First-principles data

* Ge₃Hf₃N₈ in P6̄: r2SCAN mean electron mass 0.33 electron masses
* Ge₂SnN₄ in R3m: revPBE mean electron mass 0.15 electron masses
* ordered Hf₀.₈Zr₀.₂Se₂ in P3̄m1, ε_biax = +2.4% in the (0001) plane, all other strains zero: PBE+D3(BJ) mean electron mass 0.57 electron masses
* α-selenium(I) bromide, at 4 GPa: rev-vdW-DF2 mean electron mass 0.29 electron masses
* ordered Ga₀.₅Al₀.₅N in P3m1, uniaxially strained by +1% along [0001]: LDA mean electron mass 0.27 electron masses
* CsLaMoO5 in P4/nmm: PBEsol (remark: doubtful) mean electron mass 9.11 electron masses
* Zr2TiGeO8 in Cm, -3.6% biaxial strain in the (010) plane: r2SCAN (remark: doubtful) mean electron mass 4.67 electron masses
* In₂Ga₂SSe₃ in P3m1, biaxially strained by -3% in the (0001) plane: vdW-DF mean electron mass 0.14 electron masses
* WCrO₆ in Cmm2, sheared by +5.4% between the [010] and [001] axes: PBE (remark: doubtful) mean electron mass 1.05 electron masses
* ordered Sn₀.₅Si₀.₅O₂ in P2₁: PBE mean electron mass 0.62 electron masses
* ordered Hf₀.₂₅Zr₀.₇₅O₂ in Pmm2, sheared by +2.25% between the [100] and [010] axes: PBE mean electron mass 0.84 electron masses
* Ba₂PbWO₆ in I4/m: PBEsol mean electron mass 0.66 electron masses
* TiSiC2 in P3m1, -1.5% biaxial strain in the (0001) plane: PBEsol mean electron mass 0.91 electron masses
* Li₂TiWF₁₂ in R3̄m, biaxially strained by -1.5% in the (0001) plane: PBE+D3(BJ) (remark: doubtful) mean electron mass 7.00 electron masses
* GeZr2O6 in C222: PBEsol mean electron mass 0.68 electron masses
* ordered Hf₀.₅Zr₀.₅O₂ in Pc, uniaxially strained by +0.75% along [001]: PBEsol mean electron mass 1.46 electron masses